Simulation summary

At the MACE-MPA-0+D3(BJ) (machine-learned potential) level, ordered PbZr0.5Ti0.5O3 [R3m] shows a volume of 13.7 Å³/atom. According to DFT-PBE, Pb2Ti2P3Cl3 [P-6m2] has a lattice constant a of 6.363 Å, a lattice constant c of 6.075 Å, a density of 5.530 g/cm³, a mean distance to the nearest neighbour of 2.642 Å, a shortest distance from Pb to its first shell of neighbours of 3.182 Å and a longest distance from Pb to its first shell of neighbours of 3.900 Å. According to CHGNet 0.3.0 (machine-learned potential), ordered Hg0.5Zn0.5S0.5Se0.5 [R3m] (under uniaxial strain of -1% in the [0001] direction) has an energy relative to the unstrained cell of 0.382 meV/atom and a uniaxial stress, positive in tension of -0.425 GPa. According to DFT-r2SCAN, Li2CoCl4 [Cmmm] has a volume of 18.8 Å³/atom. According to GW (G0W0@PBE), SnWO5 [Pm] (under an applied pressure of 16 GPa) has a calculated band gap of 1.55 eV. At the DFT-PBEsol level, Mn5CdSe [P4/mmm] ((001) plane strained biaxially by -1.6%) shows a lattice constant a of 3.759 Å, a lattice constant c of 6.942 Å, a density of 7.889 g/cm³, a mean distance to the nearest neighbour of 2.497 Å, a shortest distance from Cd to its first shell of neighbours of 2.658 Å and a longest distance from Cd to its first shell of neighbours of 2.692 Å. At the DFT-PBE level, Hf4VCN4 [R3m] (same cell size and shape as Hf4ZrCN4) shows a mean distance to the nearest neighbour of 2.268 Å and a mean distance from the V site to its 6 nearest neighbours of 2.223 Å. According to DFT-HSE06, ordered MoS0.5SeTe0.5 [P3m1] has a calculated band gap of 0.80 eV. According to PBE0@PBE, ZrSn3Se8 [P-3m1] has a calculated band gap of 1.61 eV. According to DFT-PBEsol, Li7Mn4IrO12 [C2] has a formation energy of -1.83 eV/atom. At the DFT (LDA) level, CdI2-type hafnium disulfide ((0001)-plane biaxial strain: -3.6%, cell clamped out of plane) shows a calculated band gap of 0.15 eV. As measured, HfS2 (P-3m1) has a band gap of 1.96 eV (n-type). According to DFT-PBE, Mn3AlC [Pm-3m] has a density of states within about 0.2 eV of the Fermi level of 0.740 states/eV per atom, a spin polarisation near the Fermi level of -40.98 % and a largest spin moment on one atom of 1.325 μB. In the lab, Mn3AlC (Pm-3m) shows an ordered moment of 1.25 μB (perovskite type, for Mn). According to DFT-PBE, tungsten diarsenide [C2/m] has a volume of 17.3 Å³/atom. At the PBE0@PBE level, a two-dimensional crystal of BiSb3S6 (remark: doubtful) shows an electron affinity of 3.30 eV. According to RPBE, LiGaAsCl [I212121] ((010) plane strained biaxially by -2%) has a volume of 24.9 Å³/atom. According to DFT-PBE, ZrTiSe4 [P-3m1] (on the lattice of ZrSnSe4) (remark: doubtful) has a density of states within about 0.4 eV of the Fermi level of 0.253 states/eV per atom.